Crystal & System & Method & Remark & net Al GPC at 300 °C [atoms/nm²] & net Ru GPC at 300 °C [atoms/nm²] \\
\hline
thermal ALD of RuAl on Al-terminated RuAl(100) from RuCp2, then AlH(CH3)2 & doses: 10 Pa for 2 s then 100 Pa for 10 s, with 5 s purges & a mean-field microkinetic model on rev-vdW-DF2 (worse than guessing on published processes) & this model missed its lab check; the model has no sink for the precursor's carbon, so any that stays limits growth; the cycles deposit an excess of the co-reactant's metal, with solid C favoured; the co-reactant alone keeps depositing its own metal & 27 & 0.030 \\